DFT results

When La2MgNi2Al3 (Cm) is calculated with DFT-r2SCAN, the ρλ figure of merit along the worst transport axis is 25.1 ×10⁻¹⁶ Ω m². When barium silver phosphide (Ba3Ag2P4) (C2/m) is calculated with r²SCAN+rVV10, the ρλ figure of merit along the worst transport axis is 93.7 ×10⁻¹⁶ Ω m². We ran DFT-r2SCAN on intermetallic Zr3TaFe4 (P4/mmm) and found that its ρλ figure of merit along the worst transport axis is 20.1 ×10⁻¹⁶ Ω m². We ran DFT-r2SCAN on TiNbIn2 (P4/mmm) and found that its ρλ figure of merit along the worst transport axis is 21.4 ×10⁻¹⁶ Ω m².